With RPBE//r2SCAN+rVV10, we obtain for the reaction O-ZnEt* + H2O → O-Zn(OH)* + C2H6 (co-reactant's ligand exchange; following O-H* + ZnEt2 → O-ZnEt* + C2H6; the grafted Zn is bonded to one O and two OH of the surface) on hydroxylated β-Ga2O3 substrate, (010) face, OH site density 5.8 nm^-2 (terminal) and 5.8 nm^-2 (bridging) (1.37 nm² surface cell) (remark: r2SCAN+rVV10 missed its lab check on barriers; the barrier may be largely the molecule's release from another site) an energy barrier measured from the adsorbed state of 0.62 eV, an ETS relative to separated reactants of 0.53 eV and a reverse barrier height with respect to the products in their adsorbed state of 1.17 eV. Calculations on the ligand transfer O* + SF4 → O-SF3* + F*, which hands F to a top Hf atom (originally bonded to 5 O) on clean surface of amorphous HfO2 (1.19 nm² surface cell) with r2SCAN+rVV10 (remark: one patch of a glass that a learned potential made) yield a length of the F–Hf bond formed in the reaction, in the product geometry of 1.91 Å and a length of the S–O bond formed in the reaction, in the product geometry of 1.66 Å. Calculations on the point defect Ir_In in zinc-blende indium(III) phosphide (F-43m, no. 216) (total spin moment of 1 μB in the +1 charge state and 2 μB in the 0 charge state) with DFT-r2SCAN (remark: the spin is unsure; such barriers missed their lab check, and real ones can be far lower) yield an Eb (Marcus), electron capture, q = +1 of 0.17 eV and a Marcus activation energy for hole capture by the defect in charge state 0 of 0.31 eV. With CCSD(T)//PBE0-D3(BJ), we obtain for the gas-phase reaction Ti(NMe2)(OMe)3 → Ti(NMe2)(OMe)2 + OMe (remark: not checked against measurements) a bond dissociation energy at 298 K (as an enthalpy) of 408.2 kJ mol⁻¹. With DFT-r2SCAN, we obtain for Ni-Al divacancy in Al3Ni5 (Cmmm, no. 65) (in the setting with a < b) (remark: this method missed its lab check on diffusion in compounds; a lower path may exist) a migration barrier along the a axis of 1.47 eV, a sum of defect formation energy and migration barrier along a, stoichiometric crystal at 300 °C of 4.08 eV, an a-direction migration barrier Em (reference: lowest metastable intermediate on the path) of 1.36 eV, a migration barrier along b of 1.28 eV, an activation energy for diffusion along b (formation + migration), stoichiometric crystal at 300 °C of 3.89 eV and an activation energy for b-axis migration, measured from the lowest-lying metastable configuration on the path of 1.17 eV. With transition-state theory with Eckart tunneling on ωB97M-V//ωB97X-D3(BJ), we obtain for the gas-phase protolysis Ir(acac)(cod) + HCl → Ir(cod)Cl + Hacac (Hacac: acetylacetone (enol), acac: acetylacetonate, cod: 1,5-cyclooctadiene) (remark: this method missed its lab check on rates) a common logarithm of the high-pressure limiting rate coefficient in cm³ molecule⁻¹ s⁻¹ at 100 °C of -18.4, a common logarithm of the high-pressure limiting rate coefficient in cm³ molecule⁻¹ s⁻¹ at 200 °C of -17.3, a common logarithm of the high-pressure limiting rate coefficient in cm³ molecule⁻¹ s⁻¹ at 300 °C of -16.5 and a common logarithm of the high-pressure limiting rate coefficient in cm³ molecule⁻¹ s⁻¹ at 400 °C of -16.0. Calculations on the rock-salt phase of GaN containing 12.5 at.% Be (cation basis) with a compensating N-site vacancy fraction of 4.17% (cell and ions relaxed to zero stress, single Ga42Be6N46 SQS cell) with HSE06 on r2SCAN+rVV10 geometries (remark: the same calculation in r2SCAN+rVV10 missed its lab check) yield a relative energy with respect to the wurtzite phase of 849.3 meV per formula unit. With r2SCAN+rVV10//rev-vdW-DF2, we obtain for conversion of the ring species cyclo[CH2CH2CHCHCH2CHCHCH]* to cyclo[CCH2CH2CHCHCH2CHCH]* with release of H* onto Rh(211) (remark: not checked against measurements; the slab's lower magnetic state isn't used) a surface reaction energy ΔE, each adsorbate in its own cell of -0.32 eV.